Calculated properties

compound, symmetry, case, functional, remark, result
cubic BaInSr, No. 216, "(1 1 0)-oriented surface, film 11.5 angstroms in thickness", r²SCAN+SOC, -, density of states N(E) averaged over approximately EF ± 0.2 eV 1.487 states/eV per atom
tetragonal platinum(II) sulfide, No. 84, "cobalt atom occupying a platinum lattice site (site 3 of 3), x_Co = 12.5%", TM, -, net spin magnetization integrated over the cell 1 μB; highest spin magnetic moment among all atomic sites 1.067 μB
V3Mo2Rh, P4/mmm, "(101) surface, 11.5 Å film", r2SCAN, -, surface energy 2.94 J/m^2
Sr2PtSn6, P-3m1, "(0001) surface, 18.0 Å film", r2SCAN, -, average nearest-neighbor distance 2.909 angstrom; film thickness (nucleus to nucleus) 16.23 angstrom; shortest interatomic distance d_min 2.648 angstrom
triclinic AsNbO4, No. 2, "neutral niobium on the arsenic site, 36-atom supercell, referenced to the pure elements", r²SCAN+D3(BJ)-ATM, doubtful: it includes the strain energy of another functional's geometry, formation energy E_f -1.14 eV
Ti4SiN2, Cmcm, -, PET-OMAD-S (machine-learned potential), -, formation energy per atom -1.49 eV atom⁻¹
cubic neptunium antimonide, No. 225, "tin atom occupying an antimony lattice site, 1/16 substitution", LDA, -, density of states N(E) averaged over approximately EF ± 0.4 eV 3.757 states/eV per atom; spin polarisation of the electronic states near the Fermi level 93.60 %; net spin magnetization integrated over the cell 62.03 μB; highest spin magnetic moment among all atomic sites 3.575 μB
tetragonal Ag4AlZn5, No. 123, "(1 0 1)-oriented surface, film 11.0 angstroms in thickness", PBEsol, -, average nearest-neighbor distance 2.651 angstrom; film thickness (nucleus to nucleus) 10.50 angstrom; shortest interatomic distance d_min 2.509 angstrom
rhombohedral CeCsS2, No. 166, "(11-20)-oriented surface, film 4.2 angstroms in thickness", r2SCAN, -, surface energy 0.48 J/m^2
tetragonal As2Ga4NP, No. 121, -, r2SCAN, -, formation energy per atom -0.38 eV atom⁻¹
monoclinic AgAl5Ga2, No. 12, -, OFR2, -, density of states N(E) averaged over approximately EF ± 0.4 eV 0.344 states/eV per atom
Mg4Ga2N, I41/amd, "neutral Mg vacancy (9-fold site), 28-atom cell, from the pure elements", SevenNet-l3i5 (machine-learned potential), -, formation energy E_f 0.94 eV
hexagonal Ge3Sc5, No. 193, "silver atom occupying a scandium lattice site (15-fold site), 1/20 substitution", HSE06, -, substitution energy 1.91 eV
tetragonal Hf8Si, No. 139, "zirconium atom occupying a hafnium lattice site (next to 10 Hf and 2 Si), 1/24 substitution", LDA, -, density of states N(E) averaged over approximately EF ± 0.4 eV 1.022 states/eV per atom
K2NiF4-type dicalcium silicate, No. 139, "vanadium atom occupying a calcium lattice site, 1/10 substitution", PBEsol, -, substitution energy 4.65 eV
cubic Al3Co4GaHg4Rh4, No. 215, -, MACE-MPA-0 (machine-learned potential), -, transverse acoustic velocity vT in polycrystalline form 1.764 km s⁻¹; elastic-constant Debye temperature TD 241.3 K
FeCo4, P-3m1, -, r²SCAN+rVV10, -, density of states N(E) averaged over approximately EF ± 0.4 eV 0.742 states/eV per atom; spin polarisation of the electronic states near the Fermi level -65.89 %; highest spin magnetic moment among all atomic sites 2.829 μB
tetragonal Al2GaV5, No. 139, "(1 0 0)-oriented surface, film 9.1 angstroms in thickness", LDA, -, work function 4.66 eV
monoclinic Pb4SSe4Sn, No. 12, "(1 1 0)-oriented surface, film 8.1 angstroms in thickness", rev-vdW-DF2, -, valence band maximum below the vacuum level 4.87 eV
RuAl2, I4/mmm, "Nb substituting for Al, 1 in 18", Hartree-Fock, -, net spin magnetization integrated over the cell 2 μB; highest spin magnetic moment among all atomic sites 1.344 μB
tetragonal PdTaZn2, No. 123, "neutral palladium on the tantalum site, 32-atom supercell, referenced to the pure elements", MACE-MPA-0 (machine-learned potential), -, formation energy E_f -0.37 eV
tetragonal Ag5Pt, No. 123, "neutral silver vacancy (site 2 of 3), 24-atom supercell", LDA, -, density of states N(E) averaged over approximately EF ± 0.4 eV 0.394 states/eV per atom
Heusler AlFe2Mn, No. 225, -, HSE06, not the ground state; doubtful, density of states N(E) averaged over approximately EF ± 0.4 eV 0.222 states/eV per atom; spin polarisation of the electronic states near the Fermi level 89.28 %; highest spin magnetic moment among all atomic sites 3.370 μB
rhombohedral Al5Ga2P4Sb3, No. 160, -, MACE-MPA-0 (machine-learned potential), -, Voigt–Reuss–Hill shear modulus 30.70 GPa; Young's modulus (Voigt–Reuss–Hill average) 80.37 GPa; elastic stiffness coefficient c11 114.0 GPa; elastic stiffness coefficient c12 47.08 GPa; elastic stiffness coefficient c13 44.57 GPa; elastic stiffness coefficient c33 131.9 GPa
orthorhombic GeTe4Ti, No. 36, "nanosheet, 1 monolayer", LDA, -, valence band maximum below the vacuum level 4.82 eV
Ba2InO4, I4/mmm, -, PBEsol, -, softest optical mode frequency at q = 0 (negative if unstable) 74.74 cm⁻¹
tin selenide, -, "antimony atom occupying a tin lattice site in a sheet, 1/18 substitution", BLYP, doubtful, net spin magnetization integrated over the cell 0.990 μB; highest spin magnetic moment among all atomic sites 0.296 μB
Al2Ge2Yb, -, "slab cut parallel to the (0001) plane, thickness ≈ 14 Å, Cd substituted for the outermost Al", rMS-RPBEl, doubtful, density of states N(E) averaged over approximately EF ± 0.2 eV 0.484 states/eV per atom
Ti2Pt2Pd, P4/mbm, "(100) surface, 3.6 Å film", LDA, -, work function 4.71 eV
hexagonal indium bismuthide, No. 187, "(11-20)-oriented surface, film 15.4 angstroms in thickness", r²SCAN+SOC, -, density of states N(E) averaged over approximately EF ± 0.2 eV 0.447 states/eV per atom
trigonal Cd5HgSe3Te3, No. 156, -, HSEsol, -, calculated maximum gap around the Fermi energy 0.533 eV; calculated energy gap between occupied and unoccupied states 0.533 eV
tetragonal IrNb, No. 123, "lutetium atom occupying a niobium lattice site, x_Lu = 25%", r2SCAN, -, density of states N(E) averaged over approximately EF ± 0.4 eV 0.834 states/eV per atom